Simulation summary

According to PET-OMAD-S (machine-learned potential), cubic NbTiMo$_2$ in F$\bar{4}$3m has a speed of sound (longitudinal, polycrystalline) of 5.328 km/s, a transverse elastic wave velocity in the polycrystal of 2.276 km/s and a Θ$_D$ (elastic) of 305.5 K.